Calculated properties

Q: What does OFR2 give for the Ti-Nb-Mo compound TiNbMo$_2$ (space group Pm, #6)?
A: The V/N is 16.0 A^3/atom.